CaSc₄Te₈Y₃ [R-3m] by r²SCAN → heat of formation -1.43 eV/atom